We ran LAK on SnSe2O6 [Pa-3, No. 205] ([001] axis strained uniaxially by +1.5%) and found that its calculated VBM–CBM gap is 4.02 eV.